Computed values

compound	case	functional	remark	result
dissociation of adsorbed C<sub>2</sub>H<sub>2</sub> into 2 adsorbed CH on the Si-terminated Mo<sub>3</sub>Si(110) surface precovered with 11.8 N per nm²	1.35 nm² cell	RPBE//rev-vdW-DF2	the layer has a lower arrangement that the search missed; the surface itself rearranges; the layer rearranges into a lower form than its reference; may include a further rebuilding of the surface; any barrier to entering the layer is left out	E<sub>TS</sub> relative to the gas-phase reactant -0.42 eV
Co(CO)<sub>3</sub>(NO)(ads) → Co(CO)<sub>3</sub>(ads) + NO(ads) on CoAl(110) (Al/Co termination, Al precoverage 14.3 nm⁻²)	0.91 nm² cell	rev-vdW-DF2	this method missed its lab check on clean surfaces' barriers; the surface itself rearranges; only an estimate, as no saddle converged	E<sub>TS</sub> relative to the gas-phase reactant -2.49 eV
reaction Ir(C2H4)2(Cp)* → Ir(C2H4)(Cp)* + C2H4* on Ir(211)	-	rev-vdW-DF2	this method missed its lab check; it probably has a faster way to split; only an estimate, as no saddle converged; further bonds break past the saddle	E<sub>TS</sub> relative to the gas-phase reactant -4.63 eV
the reaction BH2OC(CF3)(CHC(CF3)(O))* → hfac* + BH2* on Rh(100)	hfac: hexafluoroacetylacetonate	r2SCAN+rVV10//rev-vdW-DF2	the same calculation in rev-vdW-DF2 missed its lab check	E<sub>TS</sub> relative to the gas-phase reactant -2.73 eV
SiCl<sub>3</sub>I* → SiCl<sub>2</sub>I* + Cl* on the Sc/Si-terminated ScSi(010) surface (lattice constants c < a < b)	-	RPBE//rev-vdW-DF2	it probably has a faster way to split; only an estimate, as no saddle converged; a reactant or product has no intact minimum	E<sub>TS</sub> relative to the gas-phase reactant -0.02 eV
Mo((CH<sub>3</sub>)<sub>3</sub>CN)2(N(CH<sub>3</sub>)<sub>2</sub>)2* → Mo((CH<sub>3</sub>)<sub>3</sub>CN)2(N(CH<sub>3</sub>)<sub>2</sub>)* + N(CH<sub>3</sub>)<sub>2</sub>* on Mo(321) with 5.4 CH<sub>3</sub>/nm² preadsorbed	1.67 nm² cell	r2SCAN+rVV10//rev-vdW-DF2	the same calculation in rev-vdW-DF2 missed its lab check on clean surfaces' barriers; the barrier may be far too high, as the path may not begin at the reactant's lowest pose; the saddle has no imaginary mode on a rigid slab; the layer rearranges into a higher form than its reference, and a lower one may exist; the search may have missed a lower arrangement of the layer	E<sub>TS</sub> relative to the gas-phase reactant -1.54 eV; transition-state energy relative to that on the clean surface, both referenced to the gas phase 3.64 eV
the reaction Ti(CH3)Cl3* → Ti(CH3)Cl2* + Cl* on Al-terminated γ-TiAl(110) precovered with 8.8 Cl per nm²	1.37 nm² cell	optB88-vdW//rev-vdW-DF2	the same calculation in rev-vdW-DF2 missed its lab check on clean surfaces' barriers; the surface itself rearranges; counts from the reactant's rearranged layer; the top may be too high, as its layer is in a higher form than the reactant's; the search may have missed a lower arrangement of the layer; may include a further rebuilding of the surface; the layer is metastable; only an estimate, as no saddle converged	E<sub>TS</sub> relative to the gas-phase reactant 2.42 eV
reaction Co(iPr-amd)2* → Co(CH3CH(CH3)NC(CH3)NC(CH3)CH3)(iPr-amd)* + H* on Co/Si-terminated CoSi(100) precovered with 0.6 iPr-amd per nm²	1.56 nm² cell, iPr-amd: N,N'-diisopropylacetamidinate	RPBE//rev-vdW-DF2	DFT didn't follow the whole path; may be bound too weakly, as this method favours another spin	E<sub>TS</sub> relative to the gas-phase reactant 3.72 eV; transition-state energy relative to that on the clean surface, both referenced to the gas phase 3.13 eV
Ta(CH<sub>3</sub>)<sub>3</sub>Cl<sub>2</sub>* → Ta(CH<sub>2</sub>)(CH<sub>3</sub>)<sub>2</sub>Cl<sub>2</sub>* + H* on Ta-precovered, Si-terminated TaSi<sub>2</sub>(10-12) (17.7 Ta/nm²)	1.53 nm² cell	optB88-vdW//rev-vdW-DF2	the same calculation in rev-vdW-DF2 missed its lab check on clean surfaces' barriers; the layer has a lower arrangement that the search missed	E<sub>TS</sub> relative to the gas-phase reactant -4.60 eV; transition-state energy relative to that on the clean surface, both referenced to the gas phase -4.04 eV
dissociation of adsorbed Al(CH<sub>3</sub>)<sub>2</sub>Cl into adsorbed Al(CH<sub>3</sub>)Cl and CH<sub>3</sub> on the Al/Sc-terminated Al<sub>3</sub>Sc(111) surface bearing 5.2 I atoms per nm²	1.16 nm² cell	rev-vdW-DF2	this method missed its lab check on clean surfaces' barriers; the layer rearranges into a higher form than its reference, and a lower one may exist; any barrier to entering the layer is left out	E<sub>TS</sub> relative to the gas-phase reactant -0.13 eV
the reaction Pt(CH3)3(Cp)* → Pt(cyclo[CCHCHCHCH])(CH3)3* + H* on Si-terminated PtSi(011) (axes b < a < c) precovered with 17.7 Pt per nm²	1.58 nm² cell	optB88-vdW//rev-vdW-DF2	the same calculation in rev-vdW-DF2 missed its lab check on clean surfaces' barriers; the surface itself rearranges	E<sub>TS</sub> relative to the gas-phase reactant -1.06 eV
decomposition of adsorbed AlH(CH<sub>3</sub>)<sub>2</sub> to adsorbed AlH(CH<sub>3</sub>) and CH<sub>3</sub> over Al/Ir-terminated IrAl(110) with 15.6 preadsorbed iridium atoms per square nanometer	1.02 nm² cell	optB88-vdW//rev-vdW-DF2	the same calculation in rev-vdW-DF2 missed its lab check on clean surfaces' barriers; further bonds break past the saddle	E<sub>TS</sub> relative to the gas-phase reactant -2.85 eV
elementary step SiHCl<sub>3</sub>* → SiCl<sub>3</sub>* + H* on the Si termination of tetragonal WSi<sub>2</sub>(112) at 6.4 nm⁻² Br precoverage	1.24 nm² cell	RPBE//rev-vdW-DF2	the layer has a lower arrangement that the search missed; the barrier may be too high, as the path starts above the reactants' lowest state; the surface itself rearranges; the layer rearranges into a higher form than its reference, and a lower one may exist	E<sub>TS</sub> relative to the gas-phase reactant 2.85 eV; transition-state energy relative to that on the clean surface, both referenced to the gas phase 1.99 eV
the reaction Al(CH3)2Cl* → Al(CH3)Cl* + CH3* on Al/Ni-terminated NiAl(110) precovered with 7.5 Cl per nm²	0.94 nm² cell	r2SCAN+rVV10//rev-vdW-DF2	the same calculation in rev-vdW-DF2 missed its lab check on clean surfaces' barriers; only an estimate, as no saddle converged	E<sub>TS</sub> relative to the gas-phase reactant 0.32 eV; transition-state energy relative to that on the clean surface, both referenced to the gas phase 1.35 eV
reaction SiH3N(CH3)2* → N(CH3)2* + SiH3* on Si-terminated MnP-type RhSi(011) (axes b < a < c) precovered with 3.8 N(CH3)2 per nm²	1.58 nm² cell	rev-vdW-DF2	this method missed its lab check on clean surfaces' barriers; the layer rearranges into a higher form than its reference, and a lower one may exist; any barrier to entering the layer is left out; only an estimate, as no saddle converged	E<sub>TS</sub> relative to the gas-phase reactant -0.08 eV
reaction Ru(PhEt)(chd)* → Ru(cyclo[C(CH2CH2)CHCHCHCHCH])(chd)* + H* on Ru(10-15) precovered with 5.9 O per nm²	1.69 nm² cell, PhEt: ethylbenzene, chd: 1,3-cyclohexadiene	r2SCAN+rVV10//rev-vdW-DF2	the same calculation in rev-vdW-DF2 missed its lab check on clean surfaces' barriers; the layer rearranges into a higher form than its reference, and a lower one may exist; the search may have missed a lower arrangement of the layer	E<sub>TS</sub> relative to the gas-phase reactant -3.16 eV
the reaction Si2H6* → SiH3SiH2* + H* on Si-terminated tetragonal MoSi2(112) precovered with 5.6 I per nm²	1.24 nm² cell	rev-vdW-DF2	this method missed its lab check on clean surfaces' barriers; the barrier may be far too high, as the path may not begin at the reactant's lowest pose; the surface itself rearranges; the layer rearranges into a higher form than its reference, and a lower one may exist; the search may have missed a lower arrangement of the layer	E<sub>TS</sub> relative to the gas-phase reactant 0.40 eV; transition-state energy relative to that on the clean surface, both referenced to the gas phase 0.37 eV
elementary step Ni(CH<sub>2</sub>CHCH<sub>2</sub>)<sub>2</sub>* → Ni(CH<sub>2</sub>CHCH<sub>2</sub>)* + CH<sub>2</sub>CHCH<sub>2</sub>* on NiSi(111) (Ni/Si termination) precovered with 5.2 CH<sub>3</sub> per nm²	1.16 nm² cell	RPBE//rev-vdW-DF2	the saddle has no imaginary mode on a rigid slab; the surface itself rearranges; the layer rearranges into a higher form than its reference, and a lower one may exist; getting through the layer probably has a higher barrier; the saddle is mainly another motion than the bond's breaking	E<sub>TS</sub> relative to the gas-phase reactant 2.43 eV
the reaction Ti(CH3)Cl3* → Ti(CH3)Cl2* + Cl* on Al-terminated Al3Ti(110) precovered with 7.1 CH3 per nm²	1.4 nm² cell	r2SCAN+rVV10//rev-vdW-DF2	the same calculation in rev-vdW-DF2 missed its lab check on clean surfaces' barriers; the layer has a lower arrangement that the search missed; the surface itself rearranges; the layer rearranges into a higher form than its reference, and a lower one may exist; the search may have missed a lower arrangement of the layer; the layer is metastable; a lower path may have been missed; only an estimate, as no saddle converged	E<sub>TS</sub> relative to the gas-phase reactant 1.28 eV
the reaction SiH2I2* → SiH2I* + I* on Ru/Si-terminated CsCl-type RuSi(110) precovered with 12.3 O per nm²	0.97 nm² cell	r2SCAN+rVV10//rev-vdW-DF2	the same calculation in rev-vdW-DF2 missed its lab check on clean surfaces' barriers; the layer has a lower arrangement that the search missed; the surface itself rearranges; counts from the reactant's rearranged layer; the search may have missed a lower arrangement of the layer; may include a further rebuilding of the surface	E<sub>TS</sub> relative to the gas-phase reactant 0.82 eV
decomposition of surface-bound SiH<sub>3</sub>Cl to surface-bound SiH<sub>2</sub>Cl and H on Si-terminated IrSi(011) (b < a < c) bearing an F precoverage of 5.1 per nm²	1.57 nm² cell	RPBE//rev-vdW-DF2	any barrier to entering the layer is left out	E<sub>TS</sub> relative to the gas-phase reactant 0.33 eV
CuAl<sub>2</sub>(001) surface reaction AlI<sub>3</sub>* → AlI<sub>2</sub>* + I* (θ phase, Al-terminated slab, 8.2 at./nm² of preadsorbed Cl)	1.46 nm² cell	r2SCAN+rVV10//rev-vdW-DF2	the same calculation in rev-vdW-DF2 missed its lab check on clean surfaces' barriers; the surface itself rearranges; the layer rearranges into a higher form than its reference, and a lower one may exist; any barrier to entering the layer is left out	E<sub>TS</sub> relative to the gas-phase reactant 0.09 eV
reaction Co(EtCp)2* → Co(EtCp)* + (EtCp)* on Si-terminated CoSi2(111) precovered with 5.4 Cl per nm²	1.49 nm² cell	optB88-vdW//rev-vdW-DF2	the same calculation in rev-vdW-DF2 missed its lab check on clean surfaces' barriers; the saddle has no imaginary mode on a rigid slab; any barrier to entering the layer is left out; DFT didn't follow the whole path; the saddle is mainly another motion than the bond's breaking	E<sub>TS</sub> relative to the gas-phase reactant -0.34 eV
the reaction SiH3N(CH3)2* → N(CH3)2* + SiH3* on Si-terminated C54-TiSi2(111) precovered with 13.2 F per nm²	1.36 nm² cell	RPBE//rev-vdW-DF2	the layer has a lower arrangement that the search missed; the barrier may be too high, as the path starts above the reactants' lowest state; the surface itself rearranges; counts from the reactant's rearranged layer; the top may be too high, as its layer is in a higher form than the reactant's; the search may have missed a lower arrangement of the layer; may include a further rebuilding of the surface; the layer is metastable; any barrier to entering the layer is left out	E<sub>TS</sub> relative to the gas-phase reactant 1.73 eV
dissociation of adsorbed SiHCl<sub>3</sub> into SiHCl<sub>2</sub>* and Cl* on Si-terminated NiSi<sub>2</sub>(111) bearing 7.8 CO per nm²	1.15 nm² cell	optB88-vdW//rev-vdW-DF2	the same calculation in rev-vdW-DF2 missed its lab check on clean surfaces' barriers; the layer has a lower arrangement that the search missed; the surface itself rearranges; counts from the reactant's rearranged layer; the top may be too high, as its layer is in a higher form than the reactant's; the layer is metastable; the barrier may be too low, as DFT didn't follow the whole path	E<sub>TS</sub> relative to the gas-phase reactant 1.79 eV